Computed values

zinc-blende SZn, temperature: 300, grain: 20
functional: HSE06
c-axis lattice thermal conductivity at 300 K from the Boltzmann transport equation with HSE06: 35.35 W/m·K
experiment: thermal conductivity 27 W/(m K) (cubic, single crystal, undoped)

O<sub>5</sub>Y<sub>2</sub>Zr in Cmcm, #63, temperature: 300
functional: HSE06
c-axis lattice thermal conductivity at 300 K from the Boltzmann transport equation with HSE06: 14.18 W/m·K

ScAsTe in Pnma, temperature: 300
functional: HSE06
c-axis lattice thermal conductivity at 300 K from the Boltzmann transport equation with HSE06: 4.07 W/m·K

Ca<sub>2</sub>Nb<sub>2</sub>O<sub>7</sub> in P-1, #2, temperature: 300
functional: HSE06
c-axis lattice thermal conductivity at 300 K from the Boltzmann transport equation with HSE06: 2.22 W/m·K

BaHfO<sub>9</sub>Si<sub>3</sub> in P-6c2, #188, temperature: 300
functional: HSE06
c-axis lattice thermal conductivity at 300 K from the Boltzmann transport equation with HSE06: 3.52 W/m·K

BaCu<sub>2</sub>O<sub>2</sub> in I4<sub>1</sub>/amd, #141, temperature: 300
functional: HSE06
c-axis lattice thermal conductivity at 300 K from the Boltzmann transport equation with HSE06: 1.81 W/m·K

geikielite (MgO<sub>3</sub>Ti) in R-3, #148, temperature: 300
functional: HSE06
c-axis lattice thermal conductivity at 300 K from the Boltzmann transport equation with HSE06: 10.48 W/m·K
experiment: thermal conductivity 7.53 W/(m K) (commercial dielectric ceramic grade)

Ba<sub>2</sub>La<sub>2</sub>MgO<sub>12</sub>Ti<sub>3</sub> in P1, #1, temperature: 300
functional: HSE06
c-axis lattice thermal conductivity at 300 K from the Boltzmann transport equation with HSE06: 1.85 W/m·K

CaN<sub>6</sub> in Fddd, #70, temperature: 300
functional: HSE06
c-axis lattice thermal conductivity at 300 K from the Boltzmann transport equation with HSE06: 1.46 W/m·K

Ag<sub>2</sub>Ga<sub>2</sub>Se<sub>3</sub>Te in C2, #5, temperature: 300
functional: HSE06
c-axis lattice thermal conductivity at 300 K from the Boltzmann transport equation with HSE06: 1.23 W/m·K

As<sub>2</sub>Ge<sub>3</sub>P in C2/m, #12, temperature: 300
functional: HSE06+D3
c-axis lattice thermal conductivity at 300 K from the Boltzmann transport equation with HSE06: 8.63 W/m·K

ordered CdSe<sub>0.5</sub>S<sub>0.5</sub> in R3m, #160, temperature: 300
functional: HSE06
c-axis lattice thermal conductivity at 300 K from the Boltzmann transport equation with HSE06: 10.17 W/m·K